Computed values

According to r²SCAN+U, Ag<sub>2</sub>CuFeF<sub>7</sub> (C2/c, no. 15) has a mean Ag Bader volume of 19.6 Å^3, a mean Cu Bader volume of 9.0 Å^3, a mean Fe Bader volume of 7.1 Å^3 and a mean F Bader volume of 13.1 Å^3.

According to r²SCAN+rVV10, Cs<sub>2</sub>EuSnCl<sub>6</sub> (Fm-3m, no. 225) has a mean Cs Bader volume of 42.7 Å^3, a mean Eu Bader volume of 19.3 Å^3, a mean Sn Bader volume of 21.0 Å^3 and a mean Cl Bader volume of 36.1 Å^3.

At the r²SCAN+rVV10 level, C<sub>10</sub>H<sub>10</sub>N<sub>4</sub>O<sub>2</sub>S<sub>2</sub> (P-1, no. 2) shows a mean C Bader volume of 9.5 Å^3, a mean H Bader volume of 5.9 Å^3, a mean O Bader volume of 17.2 Å^3, a mean N Bader volume of 12.3 Å^3 and a mean S Bader volume of 26.0 Å^3.

At the DFT (r2SCAN) level, Ba<sub>2</sub>Ir<sub>3</sub>InSn<sub>4</sub> (P-4m2, no. 115) shows a mean Ba Bader volume of 25.4 Å^3, a mean Ir Bader volume of 27.7 Å^3, a mean In Bader volume of 22.7 Å^3 and a mean Sn Bader volume of 22.4 Å^3.

At the r²SCAN+rVV10 level, C<sub>17</sub>H<sub>15</sub>NO<sub>3</sub> (P-1, no. 2) shows a mean C Bader volume of 10.3 Å^3, a mean H Bader volume of 6.0 Å^3, a mean O Bader volume of 16.8 Å^3 and a mean N Bader volume of 9.1 Å^3.

According to DFT (r2SCAN), TlSi3BO8 (P-1) has a mean Tl Bader volume of 29.5 Å^3, a mean Si Bader volume of 2.7 Å^3, a mean B Bader volume of 1.1 Å^3 and a mean O Bader volume of 16.0 Å^3.

At the DFT (r2SCAN) level, Hf<sub>5</sub>Ga (Cmmm, no. 65) shows a mean Hf Bader volume of 20.2 Å^3 and a mean Ga Bader volume of 23.4 Å^3.

At the r²SCAN+rVV10 level, Tl<sub>2</sub>(SH)Br (P2<sub>1</sub>/m, no. 11) shows a mean Tl Bader volume of 29.6 Å^3, a mean H Bader volume of 5.7 Å^3, a mean S Bader volume of 28.0 Å^3 and a mean Br Bader volume of 36.5 Å^3.

At the r²SCAN+rVV10 level, Cs3OsN3 (P63/m) shows a mean Cs Bader volume of 36.9 Å^3, a mean Os Bader volume of 22.6 Å^3 and a mean N Bader volume of 20.2 Å^3.

At the DFT (r2SCAN) level, Ca2Pt8P (Amm2) shows a mean Ca Bader volume of 12.9 Å^3, a mean Pt Bader volume of 19.9 Å^3 and a mean P Bader volume of 13.0 Å^3.

According to r²SCAN+U, HgCr<sub>2</sub>(P<sub>2</sub>O<sub>7</sub>)<sub>2</sub> (P-1, no. 2) has a mean Hg Bader volume of 21.4 Å^3, a mean Cr Bader volume of 7.6 Å^3, a mean P Bader volume of 2.8 Å^3 and a mean O Bader volume of 14.6 Å^3.

At the DFT (r2SCAN) level, SrPd<sub>4</sub>Sn<sub>4</sub> (I4/m, no. 87) shows a mean Sr Bader volume of 24.0 Å^3, a mean Pd Bader volume of 25.1 Å^3 and a mean Sn Bader volume of 22.3 Å^3.